Formula  Symmetry  System  Method  Remark  Spin polarisation near the Fermi level [%]  Largest spin moment on one atom [μB]  Drude plasma energy (in the basal plane) [eV]  Drude plasma energy (along c) [eV]  Resistivity times mean free path, ρλ (in the basal plane) [10⁻¹⁶ Ω m²]  Resistivity times mean free path, ρλ (along c) [10⁻¹⁶ Ω m²]
V2CN  P3m1  on the lattice of Nb2CN  PBEsol  doubtful  12.61  1.062  2.948  3.760  13.94  8.264